First-principles data

When FeGa2VO6 (C2/c, #15) is calculated with r2SCAN+U, the computed least direct gap is 0.67 eV.